Relaxed structures from a DFT study of the reaction SiH3(NiPr2) → SiH3* + NiPr2* (dissociative adsorption) on bare InP(110)

They can include metastable forms and reference structures, such as a clean host or a free molecule. Learned potentials proposed many of the starting structures, and made any amorphous part.

A slab (C6H17In30NP30Si), relaxed in r2SCAN+rVV10 with the first 24 atoms held:
85
Lattice="12.4857 0 0 0 11.7716 0 0 0 27.5" pbc="T T F"
P 2.082 1.655 6
P 6.243 1.657 6.001
P 10.404 1.655 6
P 2.081 7.543 6.002
P 6.243 7.545 6.001
P 10.405 7.543 6.002
In 0 0.414 6.651
In 4.163 0.413 6.651
In 8.323 0.413 6.651
In 0 6.3 6.651
In 4.162 6.301 6.651
In 8.323 6.301 6.651
In 2.083 2.927 8.23
In 6.243 2.928 8.231
In 10.403 2.927 8.23
In 2.08 8.813 8.234
In 6.243 8.815 8.232
In 10.406 8.813 8.234
P 0 4.403 8.308
P 4.162 4.407 8.311
P 8.323 4.407 8.311
P 0 10.293 8.313
P 4.161 10.292 8.313
P 8.325 10.292 8.313
In 0 0.006 10.394
In 4.158 0.011 10.389
In 8.328 0.011 10.389
P 2.078 1.509 10.389
P 6.244 1.504 10.385
P 10.408 1.511 10.394
In 0.001 5.893 10.389
In 4.159 5.901 10.391
In 8.324 5.896 10.392
P 2.078 7.396 10.395
P 6.243 7.393 10.381
P 10.407 7.393 10.393
In 2.088 2.938 12.537
In 6.237 2.938 12.528
In 10.405 2.938 12.546
P 0.003 4.412 12.477
P 4.162 4.415 12.456
P 8.323 4.411 12.474
In 6.23 8.805 12.537
P 0.008 10.285 12.473
P 4.155 10.29 12.464
P 8.321 10.281 12.458
In 2.089 8.791 12.57
In 10.408 8.811 12.553
In -0.001 0.416 14.119
In 4.154 0.414 14.116
In 8.337 0.409 14.102
In 0.01 6.302 14.147
In 8.328 6.302 14.145
In 4.166 6.195 14.255
P 6.249 1.641 14.747
P 6.241 7.547 14.746
P 2.078 1.663 14.773
P 10.404 1.656 14.779
P 2.092 7.532 14.799
P 10.41 7.542 14.789
H 4.216 4.781 15.862
H 7.243 4.704 16.035
H 8.673 3.945 16.764
H 4.185 2.672 16.977
C 7.773 4.527 16.979
Si 4.217 4.119 17.259
H 6.541 2.849 17.39
H 8.071 5.491 17.399
H 5.541 7.142 17.415
C 6.838 3.761 17.92
H 2.97 4.622 17.876
N 5.591 4.5 18.186
H 3.992 6.798 18.206
C 5.065 6.93 18.374
H 8.421 2.724 18.945
C 5.68 5.703 19.038
H 5.183 7.807 19.013
C 7.552 3.334 19.197
H 6.745 5.91 19.178
H 6.888 2.744 19.83
H 7.908 4.19 19.774
H 3.988 5.245 20.303
C 5.057 5.446 20.408
H 5.517 4.586 20.893
H 5.174 6.317 21.057

A slab (C6H17In30NP30Si), relaxed in r2SCAN+rVV10 with the first 24 atoms held:
85
Lattice="12.4857 0 0 0 11.7716 0 0 0 27.5" pbc="T T F"
P 2.082 1.655 6
P 6.243 1.657 6.001
P 10.404 1.655 6
P 2.081 7.543 6.002
P 6.243 7.545 6.001
P 10.405 7.543 6.002
In 0 0.414 6.651
In 4.163 0.413 6.651
In 8.323 0.413 6.651
In 0 6.3 6.651
In 4.162 6.301 6.651
In 8.323 6.301 6.651
In 2.083 2.927 8.23
In 6.243 2.928 8.231
In 10.403 2.927 8.23
In 2.08 8.813 8.234
In 6.243 8.815 8.232
In 10.406 8.813 8.234
P 0 4.403 8.308
P 4.162 4.407 8.311
P 8.323 4.407 8.311
P 0 10.293 8.313
P 4.161 10.292 8.313
P 8.325 10.292 8.313
In 0.002 0.01 10.391
In 4.159 0.005 10.394
In 8.321 0.01 10.39
P 2.082 1.51 10.393
P 6.238 1.505 10.386
P 10.405 1.505 10.389
In 0 5.892 10.39
In 4.163 5.897 10.392
In 8.322 5.906 10.383
P 2.081 7.393 10.394
P 6.24 7.4 10.395
P 10.408 7.393 10.385
P 8.324 4.413 12.437
In 2.081 2.936 12.547
In 6.251 2.937 12.531
In 10.396 2.934 12.538
P 4.164 4.411 12.476
P 12.482 4.407 12.476
In 10.394 8.804 12.544
P 4.167 10.288 12.475
P 8.319 10.289 12.467
P 12.481 10.284 12.464
In 2.081 8.813 12.553
In 6.247 8.796 12.57
In 0.008 0.41 14.113
In 4.16 0.421 14.121
In 8.327 0.411 14.121
In 4.167 6.301 14.145
In 12.478 6.303 14.138
In 8.321 6.195 14.229
P 10.411 1.649 14.77
P 2.079 1.66 14.781
P 6.247 1.662 14.766
P 2.079 7.539 14.787
P 6.251 7.53 14.795
P 10.393 7.543 14.761
H 8.312 4.743 15.75
H 10.835 4.051 16.769
H 8.375 2.756 17.02
Si 7.964 4.167 17.14
H 11.002 5.791 17.089
H 6.506 4.379 17.264
C 11.091 4.796 17.531
H 8.917 7.538 17.464
H 12.134 4.628 17.812
N 8.766 4.959 18.412
H 7.154 6.233 18.604
C 8.898 7.452 18.552
H 10.051 2.502 18.709
C 10.174 4.667 18.747
H 9.93 7.474 18.909
C 8.178 6.181 18.993
H 8.391 8.332 18.954
C 10.317 3.298 19.407
H 10.482 5.421 19.475
H 11.35 3.133 19.72
H 9.669 3.221 20.281
C 8.083 6.08 20.513
H 7.525 5.19 20.807
H 7.576 6.958 20.919
H 9.073 6.032 20.974

A slab (C6H17In30NP30Si), relaxed in r2SCAN+rVV10 with the first 24 atoms held:
85
Lattice="12.4857 0 0 0 11.7716 0 0 0 27.5" pbc="T T F"
P 2.082 1.655 6
P 6.243 1.657 6.001
P 10.404 1.655 6
P 2.081 7.543 6.002
P 6.243 7.545 6.001
P 10.405 7.543 6.002
In 0 0.414 6.651
In 4.163 0.413 6.651
In 8.323 0.413 6.651
In 0 6.3 6.651
In 4.162 6.301 6.651
In 8.323 6.301 6.651
In 2.083 2.927 8.23
In 6.243 2.928 8.231
In 10.403 2.927 8.23
In 2.08 8.813 8.234
In 6.243 8.815 8.232
In 10.406 8.813 8.234
P 0 4.403 8.308
P 4.162 4.407 8.311
P 8.323 4.407 8.311
P 0 10.293 8.313
P 4.161 10.292 8.313
P 8.325 10.292 8.313
In 0.001 0.011 10.393
In 4.159 0.012 10.388
In 8.328 0.013 10.387
P 2.081 1.513 10.393
P 6.243 1.507 10.387
P 10.407 1.512 10.393
In 0 5.89 10.388
In 4.162 5.895 10.393
In 8.324 5.899 10.391
P 2.078 7.391 10.394
P 6.242 7.393 10.384
P 10.408 7.391 10.389
In 2.083 2.935 12.548
In 6.252 2.931 12.539
In 10.393 2.937 12.547
P 4.168 4.408 12.476
P 8.321 4.419 12.462
P 12.483 4.406 12.474
In 6.252 8.808 12.54
P 4.162 10.281 12.454
P 8.333 10.282 12.456
P 12.48 10.295 12.474
In 2.075 8.815 12.551
In 10.407 8.796 12.553
In 4.153 0.401 14.106
In 8.332 0.399 14.112
In 12.481 0.423 14.128
In 4.166 6.31 14.13
In 12.482 6.301 14.135
In 8.325 6.219 14.243
P 6.243 1.625 14.755
P 2.085 1.656 14.78
P 10.394 1.662 14.784
P 2.08 7.541 14.786
P 10.408 7.543 14.783
P 6.244 7.558 14.761
H 8.242 4.841 15.856
H 5.589 4.58 15.981
H 3.974 4.565 16.722
C 5.044 4.454 16.923
H 5.2 3.424 17.249
H 7.9 7.881 17.23
H 7.59 3.058 17.257
Si 8.027 4.466 17.336
H 5.181 6.465 17.619
H 9.375 4.595 17.927
H 9.297 7.009 17.883
C 5.477 5.466 17.974
C 8.376 7.535 18.149
N 6.94 5.49 18.154
H 8.663 8.409 18.738
C 7.431 6.642 18.946
H 3.675 5.224 19.147
H 6.542 7.237 19.177
C 4.757 5.184 19.29
H 5.022 4.189 19.655
H 8.974 5.63 20.085
H 5.018 5.911 20.059
C 8.057 6.197 20.264
H 7.371 5.563 20.827
H 8.316 7.062 20.878

A slab (C6H17In30NP30Si), relaxed in r2SCAN+rVV10 with the first 24 atoms held:
85
Lattice="12.4857 0 0 0 11.7716 0 0 0 27.5" pbc="T T F"
P 2.082 1.655 6
P 6.243 1.657 6.001
P 10.404 1.655 6
P 2.081 7.543 6.002
P 6.243 7.545 6.001
P 10.405 7.543 6.002
In 0 0.414 6.651
In 4.163 0.413 6.651
In 8.323 0.413 6.651
In 0 6.3 6.651
In 4.162 6.301 6.651
In 8.323 6.301 6.651
In 2.083 2.927 8.23
In 6.243 2.928 8.231
In 10.403 2.927 8.23
In 2.08 8.813 8.234
In 6.243 8.815 8.232
In 10.406 8.813 8.234
P 0 4.403 8.308
P 4.162 4.407 8.311
P 8.323 4.407 8.311
P 0 10.293 8.313
P 4.161 10.292 8.313
P 8.325 10.292 8.313
P 2.09 7.329 10.337
In 0.003 0.044 10.37
In 4.169 0.04 10.377
In 8.322 0.026 10.383
P 2.089 1.54 10.403
P 6.247 1.539 10.409
P 10.401 1.525 10.391
In 8.317 5.863 10.409
In 12.469 5.873 10.391
P 6.239 7.356 10.357
P 10.393 7.368 10.385
In 4.18 5.836 10.466
In 2.098 8.841 12.369
P 4.176 10.285 12.425
P 8.305 10.277 12.426
P 12.474 10.26 12.39
P 0.005 4.378 12.477
P 8.315 4.408 12.521
In 6.228 8.77 12.485
In 10.386 8.815 12.511
In 2.138 2.937 12.59
In 6.199 2.943 12.593
In 10.39 2.909 12.572
P 4.169 4.491 12.641
In 12.455 0.331 14.088
In 4.16 0.364 14.131
In 8.302 0.37 14.111
In 8.326 6.34 14.149
In 12.341 6.261 14.11
P 2.13 7.332 14.456
P 2.042 1.552 14.736
P 6.234 1.607 14.795
P 10.396 1.59 14.775
In 4.463 5.985 14.767
P 10.396 7.608 14.805
P 6.326 7.684 14.751
H 0.73 9.842 15.606
H 2.702 3.949 15.885
Si 1.851 8.93 15.991
H 3.093 9.753 16.049
N 4.26 5.083 16.612
C 3.1 4.234 16.868
H 6.923 5.834 16.884
H 4.275 2.421 17.026
H 1.665 5.852 17.113
H 5.124 7.671 17.312
H 1.557 8.385 17.337
H 6.633 4.191 17.482
H 2.617 2.266 17.639
C 3.48 2.931 17.575
C 1.963 4.933 17.624
H 1.092 4.277 17.7
C 6.475 5.25 17.693
C 4.98 5.555 17.793
C 4.738 7.033 18.113
H 3.671 7.229 18.228
H 3.832 3.115 18.593
H 4.6 4.984 18.648
H 2.265 5.2 18.64
H 6.999 5.515 18.615
H 5.242 7.327 19.038

A slab (C6H17In30NP30Si), relaxed in r2SCAN+rVV10 with the first 24 atoms held:
85
Lattice="12.4857 0 0 0 11.7716 0 0 0 27.5" pbc="T T F"
P 2.082 1.655 6
P 6.243 1.657 6.001
P 10.404 1.655 6
P 2.081 7.543 6.002
P 6.243 7.545 6.001
P 10.405 7.543 6.002
In 0 0.414 6.651
In 4.163 0.413 6.651
In 8.323 0.413 6.651
In 0 6.3 6.651
In 4.162 6.301 6.651
In 8.323 6.301 6.651
In 2.083 2.927 8.23
In 6.243 2.928 8.231
In 10.403 2.927 8.23
In 2.08 8.813 8.234
In 6.243 8.815 8.232
In 10.406 8.813 8.234
P 0 4.403 8.308
P 4.162 4.407 8.311
P 8.323 4.407 8.311
P 0 10.293 8.313
P 4.161 10.292 8.313
P 8.325 10.292 8.313
In 0.004 0.013 10.388
In 4.161 0.006 10.394
In 8.318 0.013 10.388
P 2.084 1.512 10.395
P 6.238 1.509 10.389
P 10.405 1.506 10.387
In 0 5.891 10.39
In 4.162 5.895 10.393
In 8.32 5.899 10.391
P 2.08 7.391 10.393
P 6.24 7.396 10.394
P 10.404 7.388 10.38
In 6.249 2.938 12.538
In 10.397 2.938 12.532
P 4.162 4.41 12.479
P 8.323 4.417 12.459
P 12.482 4.411 12.477
In 10.391 8.806 12.53
P 4.169 10.284 12.472
P 8.315 10.291 12.462
P 12.483 10.278 12.453
In 2.078 2.936 12.55
In 2.084 8.81 12.552
In 6.249 8.792 12.568
In 0.005 0.398 14.103
In 4.156 0.415 14.119
In 8.314 0.411 14.117
In 0.002 6.307 14.143
In 4.173 6.303 14.147
In 8.33 6.202 14.256
P 10.404 7.56 14.746
P 2.073 1.65 14.78
P 10.409 1.638 14.751
P 6.236 1.661 14.772
P 2.087 7.543 14.789
P 6.253 7.534 14.8
H 8.376 4.773 15.847
H 11.401 4.73 16.09
H 0.329 3.971 16.848
H 8.325 2.667 16.966
C 11.907 4.547 17.045
Si 8.346 4.114 17.244
H 10.674 2.861 17.417
H 9.69 7.141 17.421
H 12.192 5.51 17.478
H 7.084 4.616 17.832
C 10.954 3.771 17.958
N 9.698 4.502 18.201
H 8.111 6.805 18.153
C 9.177 6.934 18.362
H 0.03 2.735 19.018
H 9.273 7.813 19.002
C 9.762 5.707 19.052
H 10.822 5.909 19.23
C 11.638 3.339 19.251
H 11.975 4.194 19.842
H 10.96 2.743 19.863
H 8.024 5.257 20.257
C 9.089 5.456 20.399
H 9.53 4.596 20.902
H 9.186 6.328 21.049

A slab (C6H17In30NP30Si), relaxed in r2SCAN+rVV10 with the first 24 atoms held:
85
Lattice="12.4857 0 0 0 11.7716 0 0 0 27.5" pbc="T T F"
P 2.082 1.655 6
P 6.243 1.657 6.001
P 10.404 1.655 6
P 2.081 7.543 6.002
P 6.243 7.545 6.001
P 10.405 7.543 6.002
In 0 0.414 6.651
In 4.163 0.413 6.651
In 8.323 0.413 6.651
In 0 6.3 6.651
In 4.162 6.301 6.651
In 8.323 6.301 6.651
In 2.083 2.927 8.23
In 6.243 2.928 8.231
In 10.403 2.927 8.23
In 2.08 8.813 8.234
In 6.243 8.815 8.232
In 10.406 8.813 8.234
P 0 4.403 8.308
P 4.162 4.407 8.311
P 8.323 4.407 8.311
P 0 10.293 8.313
P 4.161 10.292 8.313
P 8.325 10.292 8.313
In 0.001 0.005 10.395
In 4.16 0.003 10.394
In 8.323 0.005 10.395
P 2.082 1.505 10.39
P 6.24 1.5 10.383
P 10.406 1.502 10.387
In 0 5.897 10.386
In 4.163 5.902 10.39
In 8.323 5.912 10.377
P 2.08 7.399 10.396
P 6.241 7.405 10.398
P 10.408 7.4 10.391
P 8.323 4.41 12.422
In 2.082 2.931 12.54
In 6.248 2.938 12.522
In 10.398 2.938 12.531
P 0.001 4.405 12.463
P 4.161 4.409 12.467
P 4.169 10.288 12.479
P 8.324 10.296 12.484
P 12.476 10.288 12.477
In 2.079 8.817 12.557
In 6.252 8.801 12.576
In 10.394 8.798 12.563
In 0 0.421 14.122
In 4.159 0.424 14.12
In 8.33 0.436 14.124
In 0 6.291 14.133
In 4.165 6.295 14.139
In 8.319 6.18 14.221
P 2.08 1.665 14.779
P 6.243 1.673 14.762
P 10.41 1.677 14.776
P 2.079 7.533 14.785
P 6.25 7.517 14.79
P 10.396 7.512 14.771
H 8.256 4.698 15.709
H 6.266 4.434 17.004
Si 7.733 4.268 17.096
H 8.194 2.868 17.188
H 10.594 4.088 17.183
H 8.612 7.713 17.246
H 10.742 5.855 17.256
C 10.753 4.94 17.853
H 6.696 6.464 18.193
H 11.745 4.825 18.295
C 8.407 7.721 18.318
N 8.336 5.222 18.365
H 7.82 8.613 18.544
C 7.644 6.468 18.743
H 9.361 7.809 18.844
C 9.678 4.994 18.937
H 9.519 2.851 19.223
H 9.894 5.856 19.573
C 9.706 3.748 19.816
C 7.313 6.488 20.233
H 10.683 3.635 20.291
H 6.724 5.612 20.509
H 6.743 7.385 20.482
H 8.944 3.807 20.594
H 8.221 6.496 20.841

A slab (C6H17In30NP30Si), relaxed in r2SCAN+rVV10 with the first 24 atoms held:
85
Lattice="12.4857 0 0 0 11.7716 0 0 0 27.5" pbc="T T F"
P 2.082 1.655 6
P 6.243 1.657 6.001
P 10.404 1.655 6
P 2.081 7.543 6.002
P 6.243 7.545 6.001
P 10.405 7.543 6.002
In 0 0.414 6.651
In 4.163 0.413 6.651
In 8.323 0.413 6.651
In 0 6.3 6.651
In 4.162 6.301 6.651
In 8.323 6.301 6.651
In 2.083 2.927 8.23
In 6.243 2.928 8.231
In 10.403 2.927 8.23
In 2.08 8.813 8.234
In 6.243 8.815 8.232
In 10.406 8.813 8.234
P 0 4.403 8.308
P 4.162 4.407 8.311
P 8.323 4.407 8.311
P 0 10.293 8.313
P 4.161 10.292 8.313
P 8.325 10.292 8.313
In 0.001 0.005 10.395
In 4.16 0.005 10.394
In 8.322 0.007 10.393
P 2.081 1.507 10.391
P 6.24 1.503 10.388
P 10.406 1.502 10.387
In 0.001 5.895 10.389
In 4.164 5.898 10.392
In 8.324 5.913 10.373
P 2.082 7.397 10.396
P 6.24 7.403 10.394
P 10.41 7.398 10.39
P 8.326 4.41 12.413
In 2.083 2.932 12.543
In 6.254 2.936 12.534
In 10.398 2.933 12.533
P 0 4.405 12.47
P 4.166 4.408 12.472
P 4.168 10.293 12.481
P 8.322 10.29 12.476
P 12.478 10.286 12.475
In 2.081 8.818 12.556
In 6.247 8.802 12.567
In 10.394 8.798 12.56
In 0.004 0.419 14.12
In 4.167 0.428 14.128
In 8.33 0.42 14.127
In 4.165 6.298 14.14
In 12.483 6.297 14.134
In 8.313 6.182 14.211
P 2.082 1.664 14.781
P 6.254 1.671 14.777
P 10.41 1.665 14.774
P 2.079 7.537 14.787
P 6.251 7.525 14.786
P 10.389 7.514 14.771
H 8.189 4.562 15.581
H 10.618 4.698 16.399
Si 7.956 4.41 17.095
H 8.774 8.299 17.238
H 6.488 4.488 17.254
H 8.478 3.054 17.366
C 10.892 4.739 17.458
H 11.96 4.959 17.513
H 6.911 6.75 17.725
H 10.421 6.78 17.798
H 10.739 3.745 17.884
N 8.664 5.672 17.994
C 10.113 5.812 18.212
C 8.386 8.157 18.249
C 7.763 6.778 18.414
H 7.619 8.913 18.427
H 9.196 8.335 18.959
C 10.497 5.775 19.69
H 11.582 5.842 19.795
C 7.198 6.571 19.818
H 6.736 5.586 19.904
H 6.435 7.323 20.029
H 10.161 4.841 20.145
H 10.06 6.603 20.246
H 7.969 6.65 20.584

A slab (C6H17In30NP30Si), relaxed in r2SCAN+rVV10 with the first 24 atoms held:
85
Lattice="12.4857 0 0 0 11.7716 0 0 0 27.5" pbc="T T F"
P 2.082 1.655 6
P 6.243 1.657 6.001
P 10.404 1.655 6
P 2.081 7.544 6.002
P 6.243 7.545 6.001
P 10.405 7.544 6.002
In 0 0.414 6.65
In 4.163 0.413 6.651
In 8.323 0.413 6.651
In 0 6.3 6.651
In 4.162 6.301 6.651
In 8.323 6.301 6.651
In 2.083 2.927 8.23
In 6.243 2.928 8.231
In 10.403 2.927 8.23
In 2.08 8.813 8.234
In 6.243 8.815 8.232
In 10.406 8.813 8.234
P 0 4.403 8.308
P 4.162 4.407 8.311
P 8.323 4.407 8.311
P 0 10.294 8.313
P 4.161 10.292 8.313
P 8.325 10.292 8.313
In 0.001 0.041 10.372
In 4.165 0.043 10.373
In 8.324 0.043 10.365
P 2.081 1.536 10.398
P 6.249 1.545 10.414
P 10.401 1.542 10.407
In 4.163 5.865 10.402
In 12.481 5.865 10.401
P 2.081 7.357 10.375
P 6.245 7.351 10.355
P 10.401 7.356 10.366
In 8.325 5.849 10.45
P 0.011 10.262 12.392
P 4.159 10.271 12.4
P 8.32 10.255 12.379
P 4.174 4.397 12.509
P 12.467 4.409 12.516
In 2.088 8.797 12.502
In 6.242 8.794 12.463
In 10.403 8.802 12.479
In 2.074 2.937 12.573
In 6.286 2.945 12.604
In 10.362 2.94 12.593
P 8.327 4.498 12.632
In 0.019 0.338 14.074
In 4.123 0.343 14.091
In 8.318 0.307 14.079
In 4.172 6.332 14.121
In 0.006 6.357 14.124
In 8.346 6.33 14.496
P 10.405 1.514 14.741
P 6.198 7.661 14.724
P 6.23 1.516 14.758
P 2.068 1.604 14.776
P 2.095 7.578 14.769
P 10.466 7.685 14.751
H 8.329 3.359 15.445
H 10.44 4.596 15.557
H 6.18 4.343 16.161
Si 7.541 3.914 16.557
C 10.579 4.494 16.636
H 10.358 3.454 16.887
H 11.636 4.661 16.861
N 8.318 5.473 16.947
H 6.567 6.565 16.958
H 8.458 8.186 16.981
H 10.119 6.48 17.253
C 9.732 5.472 17.433
H 7.495 2.96 17.692
C 7.391 6.418 17.662
C 8.011 7.787 17.893
H 7.225 8.476 18.205
H 8.775 7.776 18.672
H 6.28 4.892 18.768
C 9.888 5.146 18.919
C 6.754 5.861 18.938
H 10.951 5.043 19.145
H 9.399 4.201 19.167
H 5.969 6.549 19.257
H 9.49 5.924 19.565
H 7.458 5.753 19.761

A slab (C6H17In30NP30Si), relaxed in r2SCAN+rVV10 with the first 24 atoms held:
85
Lattice="12.4857 0 0 0 11.7716 0 0 0 27.5" pbc="T T F"
P 2.082 1.655 6
P 6.243 1.657 6.001
P 10.404 1.655 6
P 2.081 7.543 6.002
P 6.243 7.545 6.001
P 10.405 7.543 6.002
In 0 0.414 6.651
In 4.163 0.413 6.651
In 8.323 0.413 6.651
In 0 6.3 6.651
In 4.162 6.301 6.651
In 8.323 6.301 6.651
In 2.083 2.927 8.23
In 6.243 2.928 8.231
In 10.403 2.927 8.23
In 2.08 8.813 8.234
In 6.243 8.815 8.232
In 10.406 8.813 8.234
P 0 4.403 8.308
P 4.162 4.407 8.311
P 8.323 4.407 8.311
P 0 10.293 8.313
P 4.161 10.292 8.313
P 8.325 10.292 8.313
P 2.086 7.333 10.336
In 0 0.039 10.376
In 4.17 0.037 10.378
In 8.326 0.022 10.384
P 2.086 1.534 10.403
P 6.251 1.531 10.402
P 10.4 1.526 10.393
In 8.316 5.867 10.412
In 12.467 5.874 10.391
P 6.239 7.364 10.366
P 10.394 7.371 10.387
In 4.18 5.845 10.45
In 2.097 8.845 12.368
P 4.177 10.286 12.429
P 8.309 10.276 12.43
P 12.476 10.268 12.412
P 0.001 4.379 12.476
P 8.31 4.419 12.529
In 6.232 8.769 12.505
In 10.389 8.813 12.519
In 2.129 2.932 12.588
In 6.206 2.936 12.579
In 10.383 2.917 12.57
P 4.169 4.471 12.598
In 4.153 0.364 14.136
In 8.305 0.372 14.111
In 12.457 0.352 14.1
In 12.338 6.257 14.116
In 8.315 6.343 14.176
P 2.138 7.312 14.432
In 4.463 5.981 14.685
P 2.047 1.571 14.757
P 6.233 1.606 14.783
P 10.391 1.604 14.778
P 10.397 7.607 14.812
P 6.318 7.689 14.781
H 0.763 9.748 15.756
H 2.898 3.887 15.914
H 3.164 9.769 15.915
Si 1.96 8.891 16.001
N 4.335 5.184 16.577
H 6.89 4.322 16.676
C 3.276 4.23 16.888
H 4.554 2.484 17.081
H 1.749 5.761 17.106
H 5.791 6.506 17.131
H 1.872 8.321 17.366
C 5.354 5.586 17.542
C 3.732 2.964 17.615
H 1.222 4.131 17.577
C 2.058 4.837 17.602
H 2.9 2.258 17.674
C 6.529 4.605 17.669
H 6.254 3.686 18.186
H 7.352 5.069 18.222
H 4.058 3.177 18.634
H 2.264 5.073 18.647
H 4.029 6.728 18.83
C 4.816 5.978 18.921
H 4.415 5.123 19.465
H 5.624 6.4 19.523

A slab (C6H17In30NP30Si), relaxed in r2SCAN+rVV10 with the first 24 atoms held:
85
Lattice="12.4857 0 0 0 11.7716 0 0 0 27.5" pbc="T T F"
P 2.082 1.655 6
P 6.243 1.657 6.001
P 10.404 1.655 6
P 2.081 7.543 6.002
P 6.243 7.545 6.001
P 10.405 7.543 6.002
In 0 0.414 6.651
In 4.163 0.413 6.651
In 8.323 0.413 6.651
In 0 6.3 6.651
In 4.162 6.301 6.651
In 8.323 6.301 6.651
In 2.083 2.927 8.23
In 6.243 2.928 8.231
In 10.403 2.927 8.23
In 2.08 8.813 8.234
In 6.243 8.815 8.232
In 10.406 8.813 8.234
P 0 4.403 8.308
P 4.162 4.407 8.311
P 8.323 4.407 8.311
P 0 10.293 8.313
P 4.161 10.292 8.313
P 8.325 10.292 8.313
P 2.092 7.336 10.331
In 4.178 0.044 10.371
In 8.312 0.005 10.396
In 12.474 0.043 10.373
P 2.082 1.527 10.403
P 6.252 1.537 10.399
P 10.386 1.52 10.393
In 8.321 5.872 10.41
In 12.475 5.873 10.392
P 6.244 7.366 10.371
P 10.403 7.374 10.39
In 4.186 5.845 10.453
In 2.102 8.9 12.321
P 8.291 10.248 12.447
P 4.201 10.296 12.422
P 12.468 10.291 12.418
P 0.018 4.373 12.475
P 8.321 4.415 12.519
In 6.211 8.722 12.549
In 10.388 8.813 12.524
In 2.153 2.923 12.586
In 10.396 2.914 12.566
In 6.208 2.954 12.568
P 4.163 4.483 12.603
In 0.026 0.369 14.123
In 4.195 0.373 14.125
In 8.344 0.368 14.098
In 12.306 6.255 14.104
In 8.264 6.318 14.186
P 2.083 7.398 14.387
P 2.109 1.586 14.783
P 6.276 1.61 14.756
P 10.423 1.606 14.776
In 4.257 5.944 14.777
P 6.218 7.583 14.811
P 10.356 7.591 14.812
H 1.776 4.38 15.545
H 0.742 9.855 15.691
Si 1.868 8.923 15.999
H 3.119 9.729 16.062
H 6.164 4.525 16.288
C 1.693 4.728 16.579
N 4.156 4.942 16.593
H 1.438 5.792 16.596
H 0.877 4.175 17.048
C 5.481 4.624 17.149
H 5.111 2.483 17.259
C 2.99 4.491 17.341
H 1.615 8.299 17.32
H 3.063 3.403 17.495
H 6.031 6.695 17.528
C 5.541 3.277 17.87
C 6.068 5.73 18.037
H 6.583 3.02 18.068
H 7.114 5.511 18.274
H 2.824 6.235 18.617
C 2.847 5.147 18.722
H 5.018 3.305 18.828
H 5.524 5.824 18.977
H 1.918 4.824 19.201
H 3.668 4.889 19.387

A slab (C6H17In30NP30Si), relaxed in r2SCAN+rVV10 with the first 24 atoms held:
85
Lattice="12.4857 0 0 0 11.7716 0 0 0 27.5" pbc="T T F"
P 2.082 1.655 6
P 6.243 1.657 6.001
P 10.404 1.655 6
P 2.081 7.544 6.002
P 6.243 7.545 6.001
P 10.405 7.544 6.002
In 0 0.414 6.65
In 4.163 0.413 6.651
In 8.323 0.413 6.651
In 0 6.3 6.651
In 4.162 6.301 6.651
In 8.323 6.301 6.651
In 2.083 2.927 8.23
In 6.243 2.928 8.231
In 10.403 2.927 8.23
In 2.08 8.813 8.234
In 6.243 8.815 8.232
In 10.406 8.813 8.234
P 0 4.403 8.308
P 4.162 4.407 8.311
P 8.323 4.407 8.311
P 0 10.294 8.313
P 4.161 10.292 8.313
P 8.325 10.292 8.313
P 2.09 7.329 10.338
In 0.004 0.043 10.37
In 4.169 0.039 10.377
In 8.324 0.026 10.384
P 2.089 1.54 10.402
P 6.248 1.537 10.407
P 10.402 1.525 10.391
In 8.317 5.863 10.409
In 12.468 5.874 10.391
P 6.239 7.356 10.357
P 10.393 7.369 10.385
In 4.18 5.836 10.465
In 2.101 8.838 12.373
P 4.177 10.286 12.427
P 8.305 10.279 12.429
P 12.477 10.258 12.392
P 0.006 4.38 12.478
P 8.316 4.409 12.521
In 6.229 8.769 12.485
In 10.386 8.816 12.512
In 2.137 2.938 12.589
In 6.199 2.943 12.589
In 10.391 2.911 12.572
P 4.169 4.49 12.639
In 12.453 0.331 14.086
In 4.159 0.366 14.133
In 8.299 0.374 14.113
In 8.331 6.341 14.15
In 12.347 6.263 14.113
P 2.14 7.326 14.459
P 2.04 1.553 14.735
P 6.232 1.613 14.795
P 10.396 1.593 14.775
In 4.475 5.974 14.77
P 10.4 7.609 14.807
P 6.329 7.683 14.751
H 0.754 9.845 15.61
H 2.707 3.943 15.892
Si 1.868 8.925 15.995
H 3.116 9.739 16.054
N 4.282 5.059 16.609
C 3.115 4.223 16.872
H 6.951 5.797 16.865
H 4.274 2.4 17.023
H 1.698 5.855 17.131
H 5.17 7.642 17.317
H 1.572 8.379 17.341
H 6.655 4.152 17.456
H 2.617 2.257 17.641
C 3.486 2.914 17.576
C 1.991 4.932 17.638
H 1.113 4.284 17.719
C 6.505 5.211 17.675
C 5.013 5.524 17.788
C 4.783 7.002 18.116
H 3.717 7.207 18.235
H 3.843 3.093 18.593
H 4.636 4.952 18.642
H 7.039 5.467 18.594
H 2.303 5.192 18.652
H 5.292 7.287 19.041
